Task: estimate the DD-PBE0 on HSE06 geometries result for a C atom occupying a Si lattice site neighboring a N atom occupying an O lattice site in α-quartz SiO₂ [P3₂21, #154] (charge 0, spin 1/2, about C1 symmetry, nucleus: O with 2 Si at 1.62 Å, 2.71 Å from the atom with the most spin).
Answer: isotropic ¹⁷O hyperfine coupling a -1.62 MHz, axial ¹⁷O hyperfine coupling b (A∥ = a + 2b) -0.90 MHz, quadrupole coupling eQVzz/h of ¹⁷O -5.84 MHz and net spin on the atom (in its Voronoi cell) 0.003 electrons